First-principles data

hybrid DFT (HSE06) predicts that Cu2Al2SeS3 [C2] (+1% uniaxial strain along [010]) has a frequency of the lowest Γ-point optical mode (negative values denote imaginary frequencies) of 73.46 cm^-1.

PET-OMat-S (machine-learned potential) predicts that Na2LiGaI4 [I4/mmm] has a frequency of the lowest Γ-point optical mode (negative values denote imaginary frequencies) of -103.4 cm^-1.

hybrid DFT (HSE06) predicts that Ta2CrCu [Fm-3m] has a frequency of the lowest Γ-point optical mode (negative values denote imaginary frequencies) of 148.2 cm^-1.

DFT (PBEsol) gives Cs2TiBr6 [Fm-3m] a frequency of the lowest Γ-point optical mode (negative values denote imaginary frequencies) of 37.02 cm^-1, a mean electronic dielectric constant ε∞ of 4.111, a long-wavelength index of refraction (isotropic average) of 2.027 and a signed birefringence (nε − nω) of 0.000.